Q: What does RPBE//r²SCAN+rVV10 give for a neutral Zn atom on Ga's site in clean GaAs(001)-c(4×4)β, strained by −3.0% in its plane (lateral cell area of 1.20 nm²) (remark: r2SCAN+rVV10 missed its lab check)?
A: The segregation energy from the ninth to the third atomic layer (negative if favourable) is 0.06 eV, the ΔE(9→5) for segregation between atomic layers (negative if favourable) is -0.01 eV and the segregation energy from the ninth to the seventh atomic layer (negative if favourable) is -0.02 eV.